[PBEsol on HSE06 geometries] β-trisilicon tetranitride (P63/m), P–Hf complex (P_Si–Hf_Si), charge 0, spin 1/2, about C1 symmetry, nucleus: Si with 4 N at 1.66 to 1.74 Å, 3.05 Å from the atom with the most spin (remark: this charge is never the stable one; the isotropic part lacks core polarization): isotropic ²⁹Si hyperfine coupling a = -42.9 MHz, axial ²⁹Si hyperfine coupling b (A∥ = a + 2b) = -2.19 MHz
[DD-PBE0 on HSE06 geometries] zinc-blende GeSi, Hg-on-Si substitution (Hg_Si), an ordered alloy, charge -1, spin 1/2, about Cs symmetry, nucleus: Si with 4 Ge at 2.40 Å, 5.97 Å from the atom with the most spin, mean of 2 alike (remark: sensitive to the k-mesh; the isotropic part lacks core polarization): isotropic ²⁹Si hyperfine coupling a = -8.15 MHz, axial ²⁹Si hyperfine coupling b (A∥ = a + 2b) = -2.14 MHz
[r2SCAN on HSE06 geometries] 4H-carborundum (P63mc), complex of a vanadium-on-Si substitution and a F-on-C substitution, 4H polytype, charge -1, spin 3/2, on the hexagonal site of Si and the quasi-cubic site of C, about Cs symmetry, nucleus: Si with 4 C at 1.84 to 1.91 Å, 3.08 Å from the atom with the most spin, mean of 2 alike (remark: the isotropic part lacks core polarization): isotropic ²⁹Si hyperfine coupling a = -15.2 MHz, axial ²⁹Si hyperfine coupling b (A∥ = a + 2b) = -0.40 MHz
[HSE06 hybrid DFT] diamond cubic elemental silicon, Bi–vacancy pair (E center) (V_Si–Bi_Si), charge 0, spin 1/2, about Cs symmetry, nucleus: Si with 4 Si at 2.36 Å, 3.83 Å from the atom with the most spin, mean of 2 alike (remark: the ground state is unsure; may be spin-contaminated; the isotropic part lacks core polarization): isotropic ²⁹Si hyperfine coupling a = -24.0 MHz, axial ²⁹Si hyperfine coupling b (A∥ = a + 2b) = -4.42 MHz
[DD-PBE0 on HSE06 geometries] beta-Ga2O3 (C2/m), Ca on Ga's site next to Si on Ga's site, charge +1, spin 1/2, on the Ga site with 4 O at a mean 1.84 Å and the Ga site with 6 O at a mean 2.00 Å, about C1 symmetry, nucleus: Si with 4 O at 1.62 to 1.66 Å, part of the defect, 4.82 Å from the atom with the most spin (remark: the isotropic part lacks core polarization): isotropic ²⁹Si hyperfine coupling a = 0.09 MHz, axial ²⁹Si hyperfine coupling b (A∥ = a + 2b) = -0.13 MHz
[HSE06 hybrid DFT] cubic diamond (carbon), Si–N complex (Si_C–N_C), charge 0, spin 1/2, about Cs symmetry, nucleus: Si with 1 N at 1.65 Å and 3 C at 1.73 to 1.74 Å, part of the defect, 2.7 Å from the atom with the most spin (remark: the isotropic part lacks core polarization): isotropic ²⁹Si hyperfine coupling a = 1.07 MHz, axial ²⁹Si hyperfine coupling b (A∥ = a + 2b) = -0.59 MHz
[PBEsol on HSE06 geometries] sinoite (disilicon dinitride oxide), F–Al complex (F_O–Al_Si), charge -1, spin 1/2, about C1 symmetry, nucleus: Si with 3 N at 1.75 to 1.78 Å and 1 F at 1.93 Å, with the most spin (remark: this charge is never the stable one; the isotropic part lacks core polarization): isotropic ²⁹Si hyperfine coupling a = -640 MHz, axial ²⁹Si hyperfine coupling b (A∥ = a + 2b) = -37.2 MHz
[HSE06 hybrid DFT] monoclinic zirconium(IV) oxide (P21/c), vacancy–Si complex (V_O–Si_Zr), charge +1, spin 1/2, on the O site with 3 Zr at a mean 2.09 Å, about C1 symmetry, nucleus: Si with 4 O at 1.66 to 1.70 Å, part of the defect, 3.36 Å from the atom with the most spin (remark: this charge is never the stable one; the isotropic part lacks core polarization): isotropic ²⁹Si hyperfine coupling a = -4.29 MHz, axial ²⁹Si hyperfine coupling b (A∥ = a + 2b) = -0.30 MHz
[r2SCAN on HSE06 geometries] hafnon (hafnium(IV) silicate), Sn-on-Hf substitution (Sn_Hf), charge +1, spin 1/2, about C1 symmetry, nucleus: Si with 4 O at 1.60 to 1.66 Å, 1.66 Å from the atom with the most spin (remark: the isotropic part lacks core polarization): isotropic ²⁹Si hyperfine coupling a = 20.8 MHz, axial ²⁹Si hyperfine coupling b (A∥ = a + 2b) = -0.66 MHz
[HSE06 hybrid DFT] α-quartz silicon(IV) oxide (P3221), interstitial Ir atom (Ir_i), charge +2, spin 1/2, about C1 symmetry, nucleus: Si with 4 O at 1.58 to 1.68 Å, 2.94 Å from the atom with the most spin (remark: the isotropic part lacks core polarization): isotropic ²⁹Si hyperfine coupling a = 3.02 MHz, axial ²⁹Si hyperfine coupling b (A∥ = a + 2b) = 0.46 MHz
[r2SCAN on HSE06 geometries] monoclinic HfO2 (P21/c), Si on Hf's site next to Ti on Hf's site, charge +1, spin 1/2, about C1 symmetry, nucleus: Si with 5 O at 1.70 to 1.88 Å, part of the defect, 1.77 Å from the atom with the most spin (remark: a lower, rearranged state exists; the isotropic part lacks core polarization): isotropic ²⁹Si hyperfine coupling a = 17.8 MHz, axial ²⁹Si hyperfine coupling b (A∥ = a + 2b) = -0.52 MHz
[PBEsol on HSE06 geometries] ZrSiO4 (I41/amd), Al on Si's site next to Y on Zr's site, charge -1, spin 1/2, about Cs symmetry, nucleus: Si with 4 O at 1.62 to 1.63 Å, 3.51 Å from the atom with the most spin, mean of 2 alike (remark: the isotropic part lacks core polarization): isotropic ²⁹Si hyperfine coupling a = 1.95 MHz, axial ²⁹Si hyperfine coupling b (A∥ = a + 2b) = -0.20 MHz